HSE06 on r2SCAN+rVV10 geometries run on substrate-free ultrathin film of anatase-type TiO₂ (parent space group I41/amd, (112) orientation, 6 cation layers), with 1 H2O taken up on each face per 29 Å² cell (remark: not checked against measurements; these methods wrongly put other TiO2 phases below rutile) finished: energy relative to the bulk rutile (P42/mnm) phase and free H2O at 0 K = -3.7 meV per cation, energy of the crystal that it was cut from relative to the bulk rutile (P42/mnm) phase = -91.7 meV per cation